DFT results

formula, symmetry, functional, result
CsLiSnBr4Cl2, C2, rev-vdW-DF2, maximum phonon frequency at Γ (simulation cell) 301.4 cm^-1; mixing enthalpy with respect to P312 CsLiSnCl6 and P312 CsLiSnBr6 -2.082 meV per atom
BeAg2GeTe4, I-42m, MACE-MPA-0 (machine-learned potential), maximum phonon frequency at Γ (simulation cell) 440.7 cm^-1
Ba2SrPbTeS3, Pm, r2SCAN meta-GGA, maximum phonon frequency at Γ (simulation cell) 216.0 cm^-1; mixing enthalpy with respect to P2/m Ba2SrPbTe4 and P2/m Ba2SrPbS4 26.77 meV per atom
MnCoAs4, P2/m, MACE-MPA-0 (machine-learned potential), maximum phonon frequency at Γ (simulation cell) 260.2 cm^-1
YSeF, P-6m2, PET-MAD-S 1.6+D3(BJ) (machine-learned potential), maximum phonon frequency at Γ (simulation cell) 373.7 cm^-1
scheelite-type ScVO4, -, HSE06 hybrid DFT, maximum phonon frequency at Γ (simulation cell) 868.4 cm^-1
BeHg3Te4, I-42m, PET-OMat-S (machine-learned potential), maximum phonon frequency at Γ (simulation cell) 401.1 cm^-1
RbCdIrBr4Cl2, C2, HSE06 hybrid DFT, maximum phonon frequency at Γ (simulation cell) 315.8 cm^-1; mixing enthalpy with respect to P312 RbCdIrCl6 and P312 RbCdIrBr6 -0.405 meV per atom
Hf2TiSe4S2, C2/m, rVV10, maximum phonon frequency at Γ (simulation cell) 302.4 cm^-1
In4Sb3P, Cm, r2SCAN meta-GGA, maximum phonon frequency at Γ (simulation cell) 282.5 cm^-1; mixing enthalpy with respect to P63mc InSb and P63mc InP 40.45 meV per atom
LiIrNiGa, Imm2, PET-OMat-S (machine-learned potential), maximum phonon frequency at Γ (simulation cell) 459.7 cm^-1
K2Ca2I5Br, P1, r2SCAN meta-GGA, maximum phonon frequency at Γ (simulation cell) 195.2 cm^-1; mixing enthalpy with respect to R-3 KCaBr3 and R-3 KCaI3 3.567 meV per atom
grossite (CaAl4O7), -, DFT (PBEsol), maximum phonon frequency at Γ (simulation cell) 919.9 cm^-1
KNaTeBr4Cl2, C2, DFT (PBEsol), maximum phonon frequency at Γ (simulation cell) 245.5 cm^-1; mixing enthalpy with respect to P312 KNaTeBr6 and P312 KNaTeCl6 -0.237 meV per atom
Be3CdSe4, P-43m, DFT (PBEsol), maximum phonon frequency at Γ (simulation cell) 524.0 cm^-1; mixing enthalpy with respect to F-43m BeSe and F-43m CdSe 80.64 meV per atom
PbSn3Se4, Cmmm, MACE-MPA-0 (machine-learned potential), maximum phonon frequency at Γ (simulation cell) 141.4 cm^-1
BaMgSe2, Cm, r2SCAN meta-GGA, maximum phonon frequency at Γ (simulation cell) 255.7 cm^-1
Ta4AlGe, I422, PET-OMat-S (machine-learned potential), maximum phonon frequency at Γ (simulation cell) 399.3 cm^-1
AlGaNP, P1, r²SCAN+D3(BJ), maximum phonon frequency at Γ (simulation cell) 681.9 cm^-1; mixing enthalpy with respect to R3m Al2NP and R3m Ga2NP -21.19 meV per atom
RbTaS3, Amm2, DFT (PBEsol), maximum phonon frequency at Γ (simulation cell) 482.6 cm^-1
Ca4TiSiO8, Cmmm, MACE-MPA-0 (machine-learned potential), maximum phonon frequency at Γ (simulation cell) 852.2 cm^-1
Ag2GaBSeS3, P1, DFT (PBEsol), maximum phonon frequency at Γ (simulation cell) 626.8 cm^-1; mixing enthalpy with respect to I-4 Ag2GaBS4 and I-4 Ag2GaBSe4 0.954 meV per atom
ZrTi3Ag4In4, P-43m, HSE06 hybrid DFT, maximum phonon frequency at Γ (simulation cell) 214.7 cm^-1; mixing enthalpy with respect to F-43m ZrAgIn and F-43m TiAgIn 8.469 meV per atom
Cs2NaAlH6, Fm-3m, DFT (PBEsol), maximum phonon frequency at Γ (simulation cell) 1415 cm^-1